We ran r2SCAN on r2SCAN+rVV10 geometries on a cubic-derived (Fm-3m) ZrO2 (111) film with 5 layers of metal ions and vacuum on both sides (H2O uptake: 2 per 45 Å² per face) (remark: not checked against measurements; the film left that phase as it relaxed, and what it became depends on the search; sensitive to the arrangement of H) and found that its absolute vacuum-level difference between the two surfaces is 0.00 eV. When a (100) slab in vacuum with 8 cation layers cleaved from bulk rock-salt ZnO (space group Fm-3m) (2×2 supercell, 4 H2O adsorbed on each surface per 36 Å² cell) is calculated with PBEsol on r2SCAN+rVV10 geometries (remark: not checked against measurements; sensitive to the arrangement of H), the absolute vacuum-level difference between the two surfaces is 0.01 eV. We ran r2SCAN on r2SCAN+rVV10 geometries on an unsupported (112) nanosheet comprising 8 cationic layers of t-Hf0.5Zr0.5O2 (P42/nmc) (3.6 × 3.6 × 5.2 Å cell setting, Hf/Zr ordered in alternate layers, 3 excess O bound as peroxide per 37 Å² of each surface) (remark: not checked against measurements) and found that its absolute vacuum-level difference between the two surfaces is 0.17 eV. We ran r2SCAN on r2SCAN+rVV10 geometries on a (110) slab in vacuum with 10 cation layers cleaved from bulk rock-salt GaN (space group Fm-3m) (2×2 supercell, 5 H2O adsorbed on each surface per 50 Å² cell) (remark: not checked against measurements; sensitive to the arrangement of H) and found that its absolute vacuum-level difference between the two surfaces is 0.02 eV.